With mBEEF, we obtain for NaCaLaBr6 (sodium calcium lanthanum bromide) in #143 (on the lattice of NaPbLaBr6) a computed smallest direct gap of 3.194 eV.